Simulation summary

TASK run on interstitial Cl near the Si(001)/Si4O5N2 interface, 0.1 Å into the Si from interface 2, bonded to 1 Si at charge +1, bonded to 1 Si at charge -1 (remark: one site in one model; includes a wider rearrangement of the stack; the defect moves or rebonds away from this site; not converged with the cell's size; the same calculation in HSE06 missed its lab check) finished: ε(+1/-1) − E_VBM, Si = 0.36 eV
TASK run on a Si vacancy with added 3 H near the interface of Si2N2O on Si(001), 3.5 Å into the Si from interface 1 (remark: one site in one model; includes a wider rearrangement of the stack; an unsure charge correction; a broken-symmetry spin state; the same calculation in HSE06 missed its lab check) finished: ε(+1/0) − E_VBM, Si = 0.78 eV
HSE06 run on near-interface V_Si in the Hf0.5Zr0.5O2/SiO2/Si(001) gate stack, interface 1: upper (001) face of Si next to SiO2, distance into Si: 7.2 Å, site coordination: 4 Si (remark: one site in one model; the defect moves or rebonds away from this site; this method missed its lab check) finished: ε(-1/-2) − E_VBM, Si = 0.94 eV, E_CBM(Si) − ε(-1/-2) = 0.18 eV, ε(-1/-2) − E_VBM, a-SiO2 = 4.92 eV, (-1/-2) charge transition level below the CBM of amorphous SiO2 = 2.55 eV, ε(-1/-2) − E_VBM, a-Hf0.5Zr0.5O2 = 4.06 eV, (-1/-2) charge transition level below the CBM of amorphous Hf0.5Zr0.5O2 = 1.25 eV
HSE06 run on oxygen vacancy near the SiO2/Si(110) interface, 2.4 Å from interface 1 in a-SiO2, coordinated by 2 Si (remark: one site in one model; one charge is only metastable; not converged with the cell's size; this method missed its lab check) finished: ε(+2/0) − E_VBM, Si = -0.92 eV, E_CBM(Si) − ε(+2/0) = 2.05 eV, ε(+2/0) − E_VBM, a-SiO2 = 2.61 eV, (+2/0) charge transition level below the CBM of amorphous SiO2 = 4.86 eV
TASK run on O vacancy near the interface of ZrO2/SiO2 on the (001) surface of Si, 0.1 Å into amorphous SiO2 from interface 3 (second SiO2/ZrO2 interface), site bonded to 3 Zr (remark: one site in one model; the same calculation in HSE06 missed its lab check) finished: ε(+1/0) − E_VBM, Si = 0.35 eV
HISS run on nitrogen vacancy near the Si3N4/Si(001) interface, 0.3 Å deep in a-Si3N4, measured from interface 1 (remark: one site in one model; the carrier is trapped on other atoms nearby; the defect moves or rebonds away from this site; the same calculation in HSE06 missed its lab check) finished: ε(0/-1) − E_VBM, Si = 0.71 eV
TASK run on interstitial H near the interface of HfSiO4 on Si(001), 0.2 Å into the amorphous HfSiO4 from interface 1, the upper (001) face of Si against HfSiO4, bonded to 1 Hf + 1 Si at charge +1, bonded to 1 Si at charge -1 (remark: one site in one model; includes a wider rearrangement of the stack; not converged with the cell's size; the same calculation in HSE06 missed its lab check) finished: ε(+1/-1) − E_VBM, Si = 0.94 eV
HISS run on a Si vacancy near the interface of HfO2 on Si(001), 0.3 Å into the Si from interface 2, the lower (001) face of Si against HfO2, at a site bonded to 2 O + 2 Si (remark: one site in one model; includes a wider rearrangement of the stack; the same calculation in HSE06 missed its lab check) finished: ε(+2/0) − E_VBM, Si = 0.30 eV
TASK run on interstitial H near the Si(001)/Al2O3 interface, 1.0 Å on the a-Al2O3 side of interface 2, the lower (001) face of Si, +1 state bonded to 1 O, -1 state bonded to 1 Si (remark: one site in one model; one charge is only metastable; its rebonding leaves an atom further out short of a bond; its depth differs with its charge; the same calculation in HSE06 missed its lab check) finished: ε(0/-1) − E_VBM, Si = -0.28 eV
HSE06 run on near-interface Si vacancy in a pseudomorphic Si0.5Ge0.5/Si(001) heterostructure, 2.0 Å on the Si side of interface 1, site bonded to 4 Si atoms (remark: one site in one model; a nearby site is lower; a lower state of another sort isn't counted; this method missed its lab check) finished: ε(-1/-2) − E_VBM, Si = 0.85 eV, E_CBM(Si) − ε(-1/-2) = 0.28 eV